Compound; Space group; System; Functional; Remark; Result
Si₂N₂O; Cmc2₁, no. 36; Ti replacing Si (Ti_Si), μ_tot(q = -2) = 2 μB, μ_tot(q = -3) = 1 μB, q = -2 in a metastable atomic configuration; DD-r2SCAN; one charge is never the lowest (negative U); "transition level above valence band (-2/-3) 4.86 eV; transition level below conduction band (-2/-3) 3.18 eV"
2H-AlN; -; Ge-vacancy pair (Ge_Al–V_N), total magnetic moment 0 μB for q = +2 and 1 μB for q = +1; DD-r2SCAN; -; "mass-weighted displacement ΔQ between the charge states (+2/+1) 2.87 amu^½ Å; largest displacement of an atom between the charge states (+2/+1) 0.39 Å"
gaseous SeMe(NHtBu)⁺; -; doublet, cation of: (tert-butylamido)(methyl)selenium; ωB97X-D3(BJ); the ion is at best metastable; zero-point energy 4.813 eV
the aqueous cleavage of the Ge-O bond of Ge(OH)3-OH by acid hydrolysis with H3O⁺; -; 3 further explicit waters, etchant at 1 mol/L, associative path; ωB97M-V/SMD//B3LYP-D4; "this method missed its lab check; probably too high, as the hydronium must stay beside the bond"; "gas-phase electronic part of the Gibbs energy barrier at 25 °C -58.3 kJ/mol; continuum solvation part of the Gibbs energy barrier at 25 °C 36.7 kJ/mol; zero-point part of the Gibbs energy barrier at 25 °C 8.8 kJ/mol; thermal enthalpy part of the Gibbs energy barrier at 25 °C -5.8 kJ/mol; entropic (-TΔS) part of the Gibbs energy barrier at 25 °C 64.5 kJ/mol"
reconstructed clean m-HfO₂(001) surface, subsequently with O exchanged for 2 Br (2.8 per nm²); -; recoil ejection of HfBr2 from the surface, whole-group outward normal kick of HfBr₂ (shared ligands counted), surface bonds 3 Hf-O + 2 Br-Hf, Hf depth 2.47 Å below the highest atom, 1.06 nm² cell at 0 K; r2SCAN molecular dynamics; "not checked against measurements; may be off, as the trajectory didn't conserve energy well; the threshold for a recoil of one of its atoms alone could be quite different"; threshold recoil energy (at which the Hf leaves as HfBr2O) 11.5 eV
hydroxylated α-Al2O3(1-102), with 4.1 terminal OH and 4.1 bridging OH per nm²; -; 1.22 nm² slab cell; HSE06//r2SCAN+rVV10; -; "highest occupied level of the slab's upper half (relative to vacuum) -7.37 eV; lowest unoccupied level of the slab's upper half (relative to vacuum) -1.17 eV"
bare NiSi(010), in the setting Pnma, whose b is the shortest axis; -; N atom (bonded to 2 C and Si, and to Si of the surface) of intact adsorbed SiH3(NEt2), coverage 0.89 per nm²; PBEsol ΔSCF on r2SCAN+rVV10 geometries; "its lab check passed, but had no case like this; the thin slab distorts; the surface is metastable, as it has a lower form"; core-level N 1s binding energy (from the Fermi level, calibrated to one measured line) 399.96 eV
amorphous Ga-Zn-O with Ga:Zn = 2:1; -; "O atom (bonded to 2 Ga and 1 Zn; 3.91 Å from the defect) at interstitial H (charge -1; as a hydroxyl; nearest metals Ga at 2.4 Å, Zn at 2.5 Å, Zn at 2.6 Å, Zn at 2.6 Å and Ga at 2.7 Å)"; LAK on r2SCAN geometries; "such values missed their lab check; a learned potential made the glass; metals trap two of the electrons; includes a lasting rearrangement of the glass"; quadrupole coupling C_Q of ¹⁷O 5.15 MHz
α-cristobalite SiO₂ (101) with silanol number α_OH = 4.9 nm⁻² (single silanols); -; "Y atom (in C12H14Y; bonded to 10 C, and to 2 O of the surface) of the adsorbed product of the step O-H* + Y(MeCp)3 → O-Y(MeCp)2* + MeCpH, adsorbate coverage of 0.61 per nm²"; PBEsol ΔSCF on r2SCAN+rVV10 geometries; "its lab check passed, but had no case like this; its calibration, in a metal, may not carry over; the product may have lower forms; less sure for a transition metal in a compound"; core-level Y 3d5/2 binding energy (from the vacuum level of the adsorbate-free surface, calibrated to one measured line) 162.05 eV
stibnite Sb₂S₃; Pnma, no. 62; W at an interstitial site (Wᵢ); DD-RSH-CAM; "a lower state may be missing; spin-orbit coupling matters here, and is left out; less sure for a partly filled d or f shell; a charge may not be stable; this method missed its lab check"; "transition level above valence band (-2/-4) 1.55 eV; transition level below conduction band (-2/-4) 0.27 eV"
RhOCp adsorbed on Rh(100); -; -; rev-vdW-DF2; a bond is so stretched that an adsorbate may be little more than its pieces; "shortest bond from adsorbate Rh to surface Rh 2.58 Å; shortest bond from adsorbate C to surface Rh 2.10 Å; shortest bond from adsorbate O to surface Rh 1.89 Å; longest C-C bond length within the adsorbate 1.49 Å; Rh-H bond length within the adsorbate 1.95 Å; C-H bond length within the adsorbate 1.15 Å"
hydroxylated anatase TiO2(001), with 4.7 terminal OH per nm²; -; "surface Ti atom (bonded to 5 O, and to Cl of the adsorbate; 1.6 Å below the adsorbate-free surface's top heavy atom; one of 3 alike) beside intact adsorbed ZrCl4, coverage 0.78 per nm²"; HSE06 ΔSCF on r2SCAN+rVV10 geometries; "its lab check passed, but had no case like this; the real surface's full reconstruction is left out; less sure, as electrons probably drifted into a level that the hole pulls down; less sure for a transition metal in a compound"; core-level Ti 2p3/2 binding-energy shift (relative to the substrate's own line) -0.16 eV
gas-phase dissociative ionization e⁻ + BCl2(OtBu) → BCl2 + OtBu⁺ (rearranged) + 2 e⁻; -; -; CCSD(T)//ωB97X-D3(BJ); not checked against measurements; thermochemical threshold energy at 0 K 11.80 eV
ZnS; F-43m; Cu on Zn's site at the perfect screw dislocation, Burgers vector 1/2⟨110⟩, line along ⟨110⟩, core structure: shuffle set, in the middle of a six-membered ring, one defect per 15.2 Å of line; r2SCAN meta-GGA; not checked against measurements; "transition level above the bulk valence band (0/-1, at the core) 0.91 eV; transition level above the bulk valence band (0/-1, in the bulk) 0.71 eV"
MgAl2O4 spinel; Fd-3m; Pb on Mg's site, with the pure elements as reservoirs; HSE06 hybrid DFT; not checked against measurements; "formation energy with Fermi level in mid gap 6.83 eV; most stable charge with Fermi level in mid gap 0.00 e; formation energy with Fermi level at valence band top (charge +2) 0.91 eV; formation energy with Fermi level at valence band top (charge +1) 3.51 eV; formation energy with Fermi level at valence band top (charge 0) 6.83 eV"
a-In-Ga-Zn-O (In:Ga:Zn = 4:1:1) containing an H_i defect; -; E_F at CBM, ½H₂ as reference state, 174-atom structure no. 3; HSE06 hybrid DFT; "a learned potential made the glass; the activation energy is too high, to judge by measurements"; lowest formation energy plus long-range migration barrier (charge +1) -0.08 eV
diamond cubic Si; Fd-3m; Zn on Si's site next to interstitial Cr, charge -1, spin 5/2, about C3v symmetry, nucleus: Cr with 1 Zn at 2.48 Å and 9 Si at 2.51 to 2.78 Å, part of the defect and with the most spin; DD-PBE0 on HSE06 geometries; not checked against measurements; quadrupole coupling eQVzz/h of ⁵³Cr 5.01 MHz
N on O's site with added H near the interface of amorphous Al2O3 on β-Ga2O3(-201); -; 3.3 Å into β-Ga₂O₃ from interface 1; HISS; "one site in one model; the passivant doesn't stay bonded at the defect; includes a wider rearrangement of the stack; an unsure charge correction; the same calculation in HSE06 missed its lab check"; "transition level above valence band of β-Ga2O3 (+6/+5) 0.50 eV; transition level above valence band of β-Ga2O3 (+5/+3) 1.66 eV"
H₃PO₄-assisted hydrolysis of the Si–N bond in the silicon nitride cluster model Si(NH₂)₃-NHSiH₃ in aqueous solution; -; microsolvated by 3 extra waters, 1 mol/L etchant, associative route; ωB97M-V/SMD//B3LYP-D4; "this method missed its lab check; probably overstates the barrier, as another protonated group would leave first; a lower path may exist; ωB97M-V's Si-N barriers are far below those from measured etch rates"; "Gibbs energy barrier at 25 °C (largest rise from the reactants or any minimum reached first) 35.9 kJ/mol; log10 of the Eyring rate per bond in s⁻¹ (25 °C, 1 mol/L of etchant) 6.5"
reaction AlH3(N(CH3)3)* → AlH2(N(CH3)3)* + H* on Al-terminated θ-CuAl2(001) precovered with 21.9 Cu per nm²; -; slab cell with a surface area of 1.46 nm²; optB88-vdW//rev-vdW-DF2; "the same calculation in rev-vdW-DF2 missed its lab check on clean surfaces' barriers; the surface itself rearranges; the layer rearranges into a lower form than its reference; an adsorbed state may be short-lived; it may split as it lands; the layer has a lower arrangement that the search missed; counts from the reactant's rearranged layer; the layer is metastable"; activation barrier from the adsorbed reactant 0.08 eV
amorphous multicomponent oxide with In, Ga and Zn cations in a mole ratio of 1:3:6; -; O atom (neighbours Ga at 1.85 Å (which has 4 O), Zn at 1.90 Å (4 O), Zn at 1.91 Å (4 O)), quenched structure 6, no defects, broadening of 1 eV, energy axis shifted so the ZnO peak matches experiment; r2SCAN with a full core hole; "not checked against measurements; a learned potential made the glass"; "peak cross-section of the O K-edge absorption (1st of 2 peaks) 1.23 Mb; peak cross-section of the O K-edge absorption (2nd of 2 peaks) 0.41 Mb"
amorphous Ga-Zn-O with Ga:Zn = 1:2; -; "Zn atom (bonded to 4 O; 3.09 Å from the defect) at an O vacancy (charge 0; the missing O was bonded to 4 Zn; nearest metals Zn at 1.5 Å, Zn at 1.6 Å, Zn at 1.9 Å, Zn at 2.2 Å and Zn at 3.1 Å)"; r2SCAN meta-GGA; "not checked against measurements; a learned potential made the glass; with the core hole its sign may differ"; "initial-state Zn 1s binding-energy shift (relative to its element's mean in the defect-free film) 0.20 eV; initial-state Zn 1s binding-energy shift (relative to the same atom without the defect) 0.12 eV"
amorphous In-Zn-O with In:Zn = 1:2; -; "Zn atom (bonded to 3 O and 1 H; to 4 O without the defect; 1.83 Å from the defect) at an O vacancy holding one H (charge +1; as H on metal; the missing O was bonded to 4 Zn; nearest metals Zn at 1.9 Å, Zn at 1.9 Å, Zn at 2.0 Å, Zn at 2.5 Å and Zn at 3.5 Å)"; r2SCAN meta-GGA; "not checked against measurements; a learned potential made the glass; without the cell's charged background, about 0.2 eV higher per unit of positive charge; with the core hole its sign may differ"; "initial-state Zn 1s binding-energy shift (relative to its element's mean in the defect-free film) 0.81 eV; initial-state Zn 1s binding-energy shift (relative to the same atom without the defect) 0.68 eV"
reaction Mo(CH2CHCH2)Cp(CO)2* + O* → Mo(CH2CHCH2)(CO)2* + cyclo[CH(O)CHCHCHCH]* on Mo(111); -; -; harmonic transition-state theory on RPBE//rev-vdW-DF2; "the barrier may be far too high, as the path may not begin at the reactant's lowest pose; only an estimate, as no saddle converged"; "log10 of the forward rate constant in s⁻¹ (200 °C, per site at unit coverages) -5.8; log10 of the forward rate constant in s⁻¹ (300 °C, per site at unit coverages) -2.3; log10 of the forward rate constant in s⁻¹ (400 °C, per site at unit coverages) 0.1; log10 of the backward rate constant in s⁻¹ (300 °C, per site at unit coverages) -0.1"
Ge₄Se₃S; P1̄, no. 2; N replacing Se (N_Se), alloy with ordered site occupancy, 2i crystallographic site with 3 adjacent germanium atoms, 2.56 Å away on average; DD-RSH-CAM; "may be too deep; a lower state may be missing; this method missed its lab check"; "transition level above valence band (0/-1) 0.16 eV; transition level below conduction band (0/-1) 1.26 eV"
interstitial Si near the interface of HfO2/SiO2 on Si(001); -; 2.2 Å into the amorphous SiO2 from interface 2, the first interface of SiO2 with HfO2, bonded to 4 O at charge +2, bonded to 2 O at charge 0; TASK; "one site in one model; includes a wider rearrangement of the stack; the defect moves or rebonds away from this site; not converged with the cell's size; its depth differs with its charge; the same calculation in HSE06 missed its lab check"; effective correlation energy U (charge +1) -1.27 eV
a single Cr adatom on bare InP(110); -; -; rev-vdW-DF2; "the same calculation in r2SCAN+rVV10 missed its lab check on barriers; the adatom is metastable, as it's lower once it enters or rearranges the surface; it may sink or react before it hops; it lies within the top layers, so is no ordinary adatom"; hopping diffusion barrier in the easiest direction 0.396 eV
aqueous conversion of [Co(C3H4N2)3(H2O)3]²⁺ (octahedral, quartet, ligand bound by 3 ring N, protonated at ring N ×3) to [Co(C3H4N2)3(H2O)3]²⁺ (octahedral, doublet, ligand bound by 3 ring N, protonated at ring N ×3); -; ligand, in any protonation state: imidazole; ωB97M-V/SMD//B3LYP-D4 with 12 explicit outer waters and a learned potential's vibrations; "not checked against measurements; unsure by about 10 kJ/mol"; standard Gibbs energy change at 25 °C 35.0 kJ/mol
Rh in place of one Si atom 4.4 Å below the Co/Si-terminated CoSi(100) surface; -; -; RPBE on rescaled rev-vdW-DF2 geometries; "the same calculation in rev-vdW-DF2 missed its lab check on pure metals; the clean slab may be magnetic"; substitution energy (Rh taken from solid Rh, Si returned to solid Si) 2.10 eV
ZnO:Ti (P6₃mc) with [Ti] = 5.9×10²⁰ cm⁻³ (1.39% of Zn sites); -; neutral dopants arranged periodically, fixed undoped r2SCAN cell, without spin-orbit interaction; LAK on r2SCAN geometries; not checked against measurements; "mean energy of the lowest Ti d level in the conduction band (above the valence band edge) 2.91 eV; bottom of the lowest Ti d level in the conduction band (above the valence band edge) 2.87 eV; top of the lowest Ti d level in the conduction band (above the valence band edge) 2.94 eV; filling of the lowest Ti d level in the conduction band 0.0 %; share on Ti of the lowest Ti d level in the conduction band 70 %"
N(CH3)2 adsorbed on Al-terminated γ-TiAl(110) precovered with 17.5 Al per nm²; -; slab cell with a surface area of 1.37 nm²; r2SCAN+rVV10//rev-vdW-DF2; "the same calculation in rev-vdW-DF2 missed its lab check on clean surfaces; the slab's lower magnetic state isn't used"; "formation energy (against CH4(g), NH3(g) and H2(g)) 0.61 eV; change in adsorption energy from the clean surface (positive if weaker) -0.54 eV"
H(ads) on Al₃Sc(111) with Al/Sc termination and 6.0 I(ads) per nm² already present; -; slab cell with a surface area of 1.16 nm²; rev-vdW-DF2; -; "shortest bond from adsorbate H to surface Al 1.86 Å; shortest bond from adsorbate H to surface Sc 1.99 Å"